Simulation summary

Crystal, Symmetry, System, Theory, Remark, Result
"SiH4(ads) → SiH3(ads) + H(ads) on TiSi2(111) (C54 phase, Si termination, Si precoverage 8.8 nm⁻²)", -, periodic surface cell of 1.36 square nanometres, RPBE//rev-vdW-DF2, the clean surface's value is doubtful; it binds differently on the clean surface, "transition-state destabilisation relative to the clean surface, both energies referenced to the gas (positive = less stable) 0.93 eV"
single Mn adatom on monolayer MoS2, -, -, PBEsol, the same calculation in r2SCAN+rVV10 missed its lab check on barriers; assumes that the spin changes freely along the path; functionals disagree on its spin, adatom migration barrier for hopping in the most favourable direction 0.654 eV
single Cu adatom on Ru(0001) with Pd in a quarter of its top layer, -, -, RPBE, not checked against measurements; the added element's arrangement is assumed, adatom migration barrier for hopping in the most favourable direction 0.284 eV
the gas-phase reaction SnH3(NiPr2) → SnH2 + HNiPr2, -, -, CCSD(T)//PBE0-D3(BJ), not checked against measurements, enthalpy of reaction at 298 K 56.9 kJ mol⁻¹
isolated neutral Al–In atom pair, -, "lowest electronic state found, classical scattering, repulsive part of the potential, vs. center-of-mass energy", scalar-relativistic LDA, not checked against measurements, MTCS at 100 eV 3.74 Å²; MTCS at 300 eV 2.29 Å²; MTCS at 1000 eV 1.15 Å²; MTCS at 3000 eV 0.548 Å²
rutile titanium(IV) oxide, #136, "Cu dopant on a Ti site (Cu_Ti), charge +2, spin 5/2, about C1 symmetry, nucleus: O with 1 Cu at 1.97 Å and 2 Ti at 2.13 to 2.16 Å, 1.97 Å from the atom with the most spin, mean of 3 alike", DD-PBE0 on HSE06 geometries, "a lower, rearranged state exists", isotropic hyperfine interaction with the oxygen-17 nucleus -16.0 MHz; A_dip(¹⁷O) (A∥ = A_iso + 2A_dip) -22.1 MHz; ¹⁷O nuclear quadrupole coupling e²Qq/h -11.9 MHz; net spin within the atom's Voronoi cell 0.973 electrons
monoclinic ZrO2, P21/c, "Os on Zr's site, net spin 0 μB at charge -2 and 1 μB at charge -3, in a metastable form at charge -2", DD-r2SCAN, a lower electronic state was found; one charge is never the lowest (negative U); one vibration describes it poorly; such values missed their lab check, Huang–Rhys factor S for relaxation in charge state -2 from the geometry of charge state -3 89; effective phonon frequency ħΩ for charge state -2 in the -2/-3 configuration coordinate diagram 21 meV; effective phonon frequency ħΩ for charge state -3 in the -2/-3 configuration coordinate diagram 21 meV
amorphous HfO2 with 6.7 OH/nm², -, "reaction [C4H4N]* + HfCl4 → Cl* + [C4H4N]HfCl3 at a full inhibitor layer of pyrrole (bound by pyrrole + OH* → C4H4N* + H2O; 3.3 per nm²), 1.19 nm² periodic slab model", r2SCAN+rVV10, "not checked against measurements; from a constrained structure, not a true saddle; one patch of a glass that a learned potential made; the products lie above the transition state", TS energy relative to separated reactants -0.48 eV
H_i near the SiO2/Si-strained Si0.75Ge0.25(001) interface, -, "site in a-SiO2 at 1.9 Å from interface no. 2, bound to 1 O in the +1 state and to 1 Si in the -1 state", HISS, "one site in one model; a metastable level in HSE06; a lower state of another sort isn't counted; the H stays a proton, with its electrons on the stack's own atoms; the same calculation in HSE06 missed its lab check", defect transition level (+1/0) above E_V of Si0.75Ge0.25 0.94 eV
PF3 adsorbed on Mo(110) precovered with 3.4 I per nm², -, 1.75 nm² cell, RPBE//rev-vdW-DF2, the same calculation in rev-vdW-DF2 missed its lab check on clean surfaces; the clean surface's cell may differ in width, adsorption energy relative to that on the clean surface (positive = destabilized) -0.05 eV
O on Se's site in free-standing monolayer 1T-HfSe2, -, -, rev-vdW-DF2, not checked against measurements, ΔH_f(q = 0) vs O2 gas and solid Se -2.98 eV
Cl_Ni at the Σ5(210)[001] STGB in NiAl (CsCl structure), -, 1.36 at/nm² of solute, LAK + Landauer transport, the same calculation in r2SCAN missed its lab check on pure metals' clean boundaries; may not be converged, excess specific resistance relative to the clean boundary 0.127 fΩ m²; area-normalized resistance 0.978 fΩ m²; average electron reflection coefficient 49.8 %; area-normalized Landauer conductance 0.5092 ×10¹⁵ S/m²